{"compound": "tetragonal YNi2Zn4", "space_group": "I4/mmm", "system": "(1 0 1) surface, d_slab = 11.7 Å", "method": "HISS", "D(E) averaged from about 0.2 eV below to about 0.2 eV above E_F [states/eV per atom]": 0.426}